{"formula": "AuTl₂", "sg": "I4/mcm", "case": "cell and coordinates from the r²SCAN meta-GGA", "xc": "DFT (r2SCAN)", "product ρλ of resistivity and mean free path (constant mean free path, along a) [×10⁻¹⁶ Ω m²]": 15.8, "product ρλ of resistivity and mean free path (constant mean free path, along c) [×10⁻¹⁶ Ω m²]": 20.8, "product ρλ of resistivity and mean free path (constant mean free path, from the conductivity's mean over directions) [×10⁻¹⁶ Ω m²]": 17.2}
{"formula": "cyclo[C(CH2CH3)CH2CH2CH2CH] adsorbed on Ni/Si-terminated NiSi(010) (axes b < a < c)", "xc": "RPBE//rev-vdW-DF2", "remark": "the same calculation in rev-vdW-DF2 missed its lab check", "adsorption energy (negative if bound) [eV]": -0.39, "formation energy (against CH4(g) and H2(g)) [eV]": 6.41}
{"formula": "diamond cubic Si", "sg": "Fd-3m", "case": "In on Si's site next to interstitial Fe, charge 0, spin 3/2, about C2v symmetry, nucleus: Si with 4 Si at 2.35 to 2.36 Å, 5.95 Å from the atom with the most spin, mean of 2 alike", "xc": "PBEsol on HSE06 geometries", "net spin on the atom (in its Voronoi cell) [electrons]": 0.021}
{"formula": "GB diffusion of Cd in fcc Cu, Σ9 (221)[11̄0] symmetric tilt boundary", "xc": "RPBE", "remark": "the same calculation in r2SCAN missed its lab check; may depend on the cell's width", "migration barrier of the Cd interstitial or interstitialcy (along [11-4]) [eV]": 0.65}
{"formula": "Ge segregant at the Σ3 (112)[11̄0] STGB in bcc Mo", "case": "1 solute atom per 0.73 nm²", "xc": "DFT (r2SCAN)", "remark": "this method missed its lab check", "segregation energy from a substitutional site in bulk Mo (negative if bound) (most stable site) [eV]": -0.26}
{"formula": "deposition of NbSi₂(s) from NbCl₅(g) and 13/12 Si₃H₈(g), releasing 5/4 SiCl₄(g) and 13/3 H₂(g)", "xc": "r2SCAN+rVV10//rev-vdW-DF2", "remark": "this method missed its lab check, putting depositions too far uphill", "electronic reaction energy [eV]": -2.66, "reaction free energy with each gas at 1 bar (200 °C) [eV]": -4.28, "reaction free energy with each gas at 1 bar (300 °C) [eV]": -4.57, "reaction free energy with each gas at 1 bar (400 °C) [eV]": -4.87}
{"formula": "amorphous InGaZnO₄ (a-InGaZnO₄)", "case": "O atom (bonded to 2 In and 1 Ga; to 2 In and 2 Ga without the defect; 2.08 Å from the defect) at interstitial H (charge -1; as a hydroxyl; nearest metals Ga at 2.5 Å, Ga at 2.7 Å, In at 2.7 Å, Zn at 2.7 Å and Ga at 2.8 Å)", "xc": "DFT (r2SCAN)", "remark": "such values missed their lab check; a learned potential made the glass; it may ionize in a larger cell; metals trap two of the electrons, and in HSE06 such forms are almost never as stable as charge +1; includes a lasting rearrangement of the glass", "quadrupole coupling C_Q of ¹⁷O [MHz]": -4.38, "field-gradient asymmetry η": 0.77}
{"formula": "abstraction reaction In(CH₃)₃ + H → In(CH₂)(CH₃)₂ + H₂ in the gas phase", "xc": "ωB97X-D3(BJ)", "reaction entropy at 298 K and 1 bar [J/(mol K)]": 21.6, "zero-point contribution to the reaction enthalpy [kJ/mol]": -7.0}
{"formula": "monoclinic P21/c ZrO₂ with 3.12% anion-site N doping and 1.56% of O sites vacant for charge compensation", "case": "pseudomorphic to the polar phase's (111) plane biaxially strained by +2%, adopting its own minimum-energy orientation, Zr₃₂O₆₁N₂ cell", "xc": "DFT (LDA)", "remark": "not checked against measurements", "mean static permittivity (at fixed strain)": 20.7, "static permittivity normal to the film (at fixed strain, with its long axis at about 55° to the film's normal, its twofold axis at about 55° to the film's normal and the normal within its obtuse angle)": 21.0, "mean optical permittivity": 5.55, "lowest principal static permittivity (at fixed strain)": 18.0, "middle principal static permittivity (at fixed strain)": 21.7, "highest principal static permittivity (at fixed strain)": 22.5}
{"formula": "Nb", "sg": "Im3̄m", "case": "freestanding 1.15 nm (111) film, thickness of 12 atomic planes", "xc": "DFT (r2SCAN)", "remark": "magnetic here, unlike the bulk, perhaps spuriously; functionals differ widely on its moments", "largest atomic magnetic moment [μB]": 0.53, "lowest atomic magnetic moment (negative if opposed to the largest) [μB]": -0.53, "net sum of the atomic magnetic moments (per 12-atom cell) [μB]": 0.00}
{"formula": "amorphous Al2SiO5", "case": "reaction Si-O + H2O → Si-OH + H-O of one molecule with one Si-O bond, at one 1.6 Å bond picked as typical, with the attacked Si bonded to 4 O, and the leaving O to 2 Si at an angle of 137° to the bond", "xc": "PBE0-D3(BJ) on r2SCAN+rVV10 geometries", "remark": "barely checked against measurements; a learned potential made the glass; other bonds change too; probably about 0.2 eV too low, to judge by coupled cluster on molecules; the search is unsure in glasses with a metal; the attacked bond doesn't fully break; a higher saddle may lie on the way", "transition-state energy (relative to the free gas and the empty glass) [eV]": 1.66}
{"formula": "HCl* → Cl* + H* on Si-terminated tetragonal WSi₂(112)", "xc": "harmonic transition-state theory on optB88-vdW//rev-vdW-DF2", "remark": "the same calculation in rev-vdW-DF2 missed its lab check on barriers", "log10 of the forward rate constant in s⁻¹ (200 °C)": 9.8, "log10 of the forward rate constant in s⁻¹ (300 °C)": 10.1, "log10 of the forward rate constant in s⁻¹ (400 °C)": 10.4, "log10 of the backward rate constant in s⁻¹ (300 °C, per site at unit coverages)": -5.0, "log10 of the reaction probability per collision from the gas (300 °C)": -1.5}